chemisorbed O on 1 ML Ni/Rh(111) was studied in r2SCAN (our DFT code), where its E_ads(O) at 1/4 ML equals -2.87 eV, its differential O chemisorption energy (1/4 → 1/2 ML) equals -2.26 eV, its differential O adsorption energy from 1/2 to 1 ML equals -1.12 eV, its Φ(1/4 ML) − Φ(clean) equals 0.51 eV and its frequency of the oxygen vibration normal to the surface at 1/4 ML coverage equals 385 cm^-1.

Within BEEF-vdW (VASP, free layers: 2, k points: 12, layers: 4), chemisorbed oxygen on Nb(110) with +3% lattice strain is found to have an E_ads(O) at 1/4 ML of -4.75 eV, a Φ(1/4 ML) − Φ(clean) of -0.02 eV and a frequency of the oxygen vibration normal to the surface at 1/4 ML coverage of 448 cm^-1.

Within PET-MAD (a learned potential), oxygen on Os(0001) at +6.5% strain is found to have an E_ads(O) at 1/4 ML of -4.05 eV, a differential O chemisorption energy (1/4 → 1/2 ML) of -3.45 eV, a differential O adsorption energy from 1/2 to 1 ML of -2.80 eV and a frequency of the oxygen vibration normal to the surface at 1/4 ML coverage of 458 cm^-1.

Within the mean of r2SCAN and BEEF-vdW, chemisorbed O on 1 ML Rh/Ir(111) is found to have an E_ads(O) at 1/4 ML of -1.97 eV, a differential O chemisorption energy (1/4 → 1/2 ML) of -1.59 eV, a differential O adsorption energy from 1/2 to 1 ML of -0.814 eV, a Φ(1/4 ML) − Φ(clean) of 0.56 eV, a frequency of the oxygen vibration normal to the surface at 1/4 ML coverage of 462 cm^-1 and a surface–subsurface layer swap energy with adsorbed O of 0.17 eV per atom.

oxygen on Ti(0001) at +2% strain was studied in the mean of r2SCAN and BEEF-vdW, where its E_ads(O) at 1/4 ML equals -6.12 eV, its differential O chemisorption energy (1/4 → 1/2 ML) equals -5.84 eV, its differential O adsorption energy from 1/2 to 1 ML equals -5.08 eV, its Φ(1/4 ML) − Φ(clean) equals -0.18 eV, its frequency of the oxygen vibration normal to the surface at 1/4 ML coverage equals 458 cm^-1 and its surface–subsurface layer swap energy with adsorbed O equals 0.00 eV per atom.

Within PET-MAD (a learned potential), the +1.5%-strained Rh(1 ML)/Cu(111) surface with adsorbed oxygen is found to have an E_ads(O) at 1/4 ML of -2.94 eV, a differential O chemisorption energy (1/4 → 1/2 ML) of -2.15 eV, a differential O adsorption energy from 1/2 to 1 ML of -0.53 eV and a frequency of the oxygen vibration normal to the surface at 1/4 ML coverage of 570 cm^-1.

Within the mean of r2SCAN and BEEF-vdW, chemisorbed oxygen on Cu(111) with +5.5% lattice strain is found to have an E_ads(O) at 1/4 ML of -1.81 eV, a differential O chemisorption energy (1/4 → 1/2 ML) of -0.699 eV, a differential O adsorption energy from 1/2 to 1 ML of 0.712 eV, a Φ(1/4 ML) − Φ(clean) of 1 eV and a surface–subsurface layer swap energy with adsorbed O of 0.00 eV per atom.

Within RPA (VASP), chemisorbed O on 1 ML of Rh on Os-covered Pt(111) is found to have an E_ads(O) at 1/4 ML of -1.87 eV, a differential O chemisorption energy (1/4 → 1/2 ML) of -1.14 eV and a differential O adsorption energy from 1/2 to 1 ML of -0.504 eV.

Within PET-MAD (a learned potential), oxygen on Pd(111) at +0.6% strain is found to have an E_ads(O) at 1/4 ML of -2.28 eV, a differential O chemisorption energy (1/4 → 1/2 ML) of -1.63 eV, a differential O adsorption energy from 1/2 to 1 ML of -0.249 eV and a frequency of the oxygen vibration normal to the surface at 1/4 ML coverage of 460 cm^-1.

chemisorbed oxygen on Pt(111) with +5% lattice strain was studied in r2SCAN (VASP, free layers: 2, layers: 4), where its E_ads(O) at 1/4 ML equals -1.72 eV, its differential O chemisorption energy (1/4 → 1/2 ML) equals -1.25 eV, its differential O adsorption energy from 1/2 to 1 ML equals -0.234 eV and its Φ(1/4 ML) − Φ(clean) equals 0.16 eV.

chemisorbed O on 1 ML Zn/Pd(111) was studied in PET-MAD (a learned potential), where its E_ads(O) at 1/4 ML equals -3.33 eV, its differential O chemisorption energy (1/4 → 1/2 ML) equals -2.82 eV, its differential O adsorption energy from 1/2 to 1 ML equals -0.543 eV and its frequency of the oxygen vibration normal to the surface at 1/4 ML coverage equals 392 cm^-1.

the -3%-strained V(1 ML)/Pt(111) surface with adsorbed oxygen was studied in r2SCAN (our DFT code, free layers: 2, layers: 4, spin orbit: False), where its E_ads(O) at 1/4 ML equals -5.83 eV and its Φ(1/4 ML) − Φ(clean) equals -0.23 eV.

the +2%-strained Re(1 ML)/Os(0001) surface with adsorbed oxygen was studied in the mean of r2SCAN and BEEF-vdW, where its E_ads(O) at 1/4 ML equals -3.62 eV, its differential O chemisorption energy (1/4 → 1/2 ML) equals -3.45 eV, its differential O adsorption energy from 1/2 to 1 ML equals -3.13 eV, its Φ(1/4 ML) − Φ(clean) equals -0.05 eV, its frequency of the oxygen vibration normal to the surface at 1/4 ML coverage equals 529 cm^-1 and its surface–subsurface layer swap energy with adsorbed O equals 0.26 eV per atom.

Within the mean of r2SCAN and BEEF-vdW, the +3%-strained Pt(1 ML)/Ir(111) surface with adsorbed oxygen is found to have an E_ads(O) at 1/4 ML of -0.868 eV, a differential O chemisorption energy (1/4 → 1/2 ML) of -0.452 eV, a differential O adsorption energy from 1/2 to 1 ML of 0.536 eV, a frequency of the oxygen vibration normal to the surface at 1/4 ML coverage of 430 cm^-1 and a surface–subsurface layer swap energy with adsorbed O of -0.026 eV per atom.

oxygen on a monolayer of Os on Rh on Os(0001) at +3% strain was studied in PET-MAD (a learned potential), where its E_ads(O) at 1/4 ML equals -4.30 eV, its differential O chemisorption energy (1/4 → 1/2 ML) equals -3.55 eV, its differential O adsorption energy from 1/2 to 1 ML equals -2.90 eV and its frequency of the oxygen vibration normal to the surface at 1/4 ML coverage equals 480 cm^-1.

chemisorbed O on 1 ML of Re on Ru-covered Pt(111) was studied in r2SCAN (VASP), where its E_ads(O) at 1/4 ML equals -3.69 eV and its differential O chemisorption energy (1/4 → 1/2 ML) equals -3.64 eV.